DFT results

amorphous As6Ge30Te64 by r2SCAN+rVV10 (remark: a learned potential made the glass; its conductivities tend to be high) -> glass-limit thermal conductivity at 300 K from Cahill's formula 0.25 W/(m K), Cahill–Pohl κ_min(T → ∞) 0.25 W/(m K), longitudinal elastic wave speed 2.25 km/s, v_T 1.22 km/s
amorphous Ge29S19Se22Si30 by r2SCAN+rVV10 (remark: a learned potential made the glass; its conductivities tend to be high) -> glass-limit thermal conductivity at 300 K from Cahill's formula 0.50 W/(m K), Cahill–Pohl κ_min(T → ∞) 0.52 W/(m K), longitudinal elastic wave speed 3.74 km/s, v_T 2.15 km/s
amorphous Zn0.44Ga0.28Sn0.28O1.42 by r2SCAN+rVV10 (remark: a learned potential made the glass) -> density 5.802 g/cm^3, E-modulus 103.632 GPa, mean coordination of the cations 4.802, average bond length 1.990 Å, formation energy relative to the pure elements -1.754 eV per atom
amorphous Nb0.61Si0.26Zr0.13O2.305 by r2SCAN+rVV10 (remark: a learned potential made the glass; the cells have voids) -> density 3.85 g/cm^3
amorphous Co70Hf15Si15 by DFT-r2SCAN (remark: a learned potential made the glass) -> density 9.69 g/cm^3
amorphous Al0.85La0.15O1.5 by r2SCAN+rVV10 (remark: a learned potential made the glass; this method failed its lab check; its conductivities tend to be low) -> κ at 300 K in the Allen-Feldman model 1.16 W/(m K), thermal diffusivity a (T = 300 K) 0.496 mm²/s
amorphous Si6Se94 by DFT-r2SCAN (remark: a learned potential made the glass) -> ε(0) 7.947
amorphous Si0.56Al0.17Ge0.16Zr0.11O1.915 by r2SCAN with HSE06's shift (remark: a learned potential made the glass) -> theoretical Tauc-plot optical bandgap 5.720 eV, refractive index (633 nm) 1.621
amorphous In63Ga29Sn8 oxide by r2SCAN with HSE06's shift (remark: a learned potential made the glass) -> refractive index (633 nm) 2.072
amorphous O0.5714In0.1429Ga0.1429Zn0.1429, La_In center, mean of the individual site values by DFT-r2SCAN (remark: the same calculation in HSE06 failed its lab check; a learned potential made the glass) -> donor level (0/+) above E_v -0.05 eV
amorphous In0.52Zn0.36Sn0.12O1.38 by r2SCAN+rVV10 (remark: a learned potential made the glass; this method failed its lab check; its conductivities tend to be low) -> 100 K thermal conductivity by the Allen-Feldman (AF) method 0.450 W/(m K), 150 K thermal conductivity by the Allen-Feldman (AF) method 0.590 W/(m K), 200 K thermal conductivity by the Allen-Feldman (AF) method 0.686 W/(m K), 250 K thermal conductivity by the Allen-Feldman (AF) method 0.751 W/(m K), 400 K thermal conductivity by the Allen-Feldman (AF) method 0.849 W/(m K), 500 K thermal conductivity by the Allen-Feldman (AF) method 0.877 W/(m K)
amorphous As31Ge17Se29Te23 by r2SCAN+rVV10 (remark: a learned potential made the glass; this method failed its lab check; its conductivities tend to be low) -> 600 K thermal conductivity by the Allen-Feldman (AF) method 0.136 W/(m K)